First-principles data

| Crystal | Symmetry | Case | Theory | Remark | Result | measured |
|---|---|---|---|---|---|---|
| NaBrF$_2$ | R$\bar{3}$m | at 5 GPa | HSE | - | CBM effective mass 0.73 m₀ | - |
| Al2Se3 | Pna21 | - | GGA-PBEsol | - | hole eff. mass (directional harmonic avg.) 0.314 m₀ | - |
| TaCo$_5$Al$_4$ | P4/mmm | at 6 GPa | PET-OMat-S (machine-learned potential) | - | volume 11.7 Å³/atom | - |
| SbPbF7 | P-1 | - | rVV10 | - | heat of formation -2.43 eV per atom | - |
| Mg2Hg3Te5 | I-4m2 | +1.6% biaxial strain in the (001) plane | HSE | - | unit-cell edge length a 4.701 Å; lattice parameter c 31.71 Å; ρ 6.107 g/cm3; average nearest-neighbor distance ⟨d$_{NN}$⟩ 2.825 Å; shortest Te nearest-neighbour distance 2.807 Å; maximum first-shell Te–neighbour separation r$_{max}$ 2.857 Å | - |
| Sc4RhCu2In | R-3m | - | r²SCAN | - | ρ 5.938 g/cm3; average nearest-neighbor distance ⟨d$_{NN}$⟩ 2.772 Å; unit-cell edge length a 4.698 Å; lattice parameter c 23.03 Å; average distance from the In site to its 14 nearest neighbors 3.090 Å | - |
| hexagonal ZrO | P-62m | at 15 GPa | HSE | - | electronic DOS in a window of about ±0.2 eV centered on the Fermi energy 0.014 states/eV per atom | - |
| CdGa$_2$SiO$_6$ | P$\bar{6}$m2 | - | r2SCAN+D3(BJ) | - | electronic DOS in a window of about ±0.2 eV centered on the Fermi energy 0.059 states/eV per atom | - |
| CrAl$_2$ | P6/mmm | - | GGA-PBEsol | - | ρ 4.350 g/cm3; average nearest-neighbor distance ⟨d$_{NN}$⟩ 2.498 Å; unit-cell edge length a 4.265 Å; lattice parameter c 2.568 Å; average distance from the Al site to its 3 nearest neighbors 2.462 Å | - |
| TiTa$_2$Mo | Immm | - | RPA@r2SCAN | - | heat of formation -0.04 eV per atom | - |
| Mg2Fe3In | R-3m | - | HSE | - | electronic DOS in a window of about ±0.2 eV centered on the Fermi energy 0.410 states/eV per atom; spin polarization ratio near the Fermi energy -24.85 %; maximum atom-resolved spin moment 3.064 μ_B | - |
| Zr$_6$RuSe | P$\bar{1}$ | - | r²SCAN | - | electronic DOS in a window of about ±0.2 eV centered on the Fermi energy 0.685 states/eV per atom | - |
| MoIr$_3$Ni$_2$ | C2/m | - | MACE-MPA-0 (machine-learned potential) | - | heat of formation -0.04 eV per atom | - |
| YAuO$_2$ | P6$_3$/mmc | (0001) plane strained biaxially by -0.5% | GGA-PBEsol | - | min. optical phonon freq. at Γ (imag. as negative) 25.26 cm^-1; direction-averaged n(0) 2.396; extraordinary minus ordinary refractive index -0.142 | - |
| Pt3Zn4 | R-3m | - | AM05 | - | electronic DOS in a window of about ±0.2 eV centered on the Fermi energy 0.362 states/eV per atom | - |
| Cr4MgGa | P4/nmm | - | r²SCAN | not the ground state; doubtful | heat of formation 0.20 eV per atom | - |
| Zr2WGe6 | C222 | - | r2SCAN+SOC | - | electronic DOS in a window of about ±0.2 eV centered on the Fermi energy 0.248 states/eV per atom | - |
| HgZnSe$_2$ | Cm | Pm configuration, 50% heteroatomic pairs | vdW-DF-cx | doubtful: it includes the strain energy of another functional's geometry | configurational energy (R3m ordering taken as zero) 0.007 meV/atom | - |
| V$_2$CrFe$_9$ | P4/mmm | - | MACE-MPA-0 (machine-learned potential) | without LO-TO splitting | top zone-centre optical mode 205 cm^-1 | - |
| VNiAs | Pnma | +3% uniaxial strain along [100], other dimensions held | r²SCAN | - | electronic DOS in a window of about ±0.4 eV centered on the Fermi energy 0.620 states/eV per atom; E$_{strained}$ − E$_{unstrained}$ 8.419 meV/atom; axial stress under uniaxial loading (tensile positive) 6.877 GPa | - |
| Ti$_2$Ag | I4/mmm | -0.75% uniaxial strain parallel to [001] | r2SCAN+D3(BJ) | - | volume 16.7 Å³/atom | - |
| La$_2$Ga$_2$ZnCd | P$\bar{3}$m1 | - | MACE-MPA-0 (machine-learned potential) | - | min. optical phonon freq. at Γ (imag. as negative) -71.48 cm^-1 | - |
| FePt$_3$ | I4/mmm | - | GGA-PBEsol | - | electronic DOS in a window of about ±0.2 eV centered on the Fermi energy 1.106 states/eV per atom; ⟨v$_F$⟩ 2.777 10⁵ m/s; spin polarization ratio near the Fermi energy -7.38 %; maximum atom-resolved spin moment 3.075 μ_B; orbital magnetic moment μ$_L$ of the most magnetic species 0.094 μ_B | FePt3 (Pm-3m): ordered moment = 3.3 μB (for Fe) |
| SrAlO$_3$ | Pm$\bar{3}$m | fixed SrFeO$_3$ cell | BEEF-vdW | - | calculated band-gap energy 0.00 eV | - |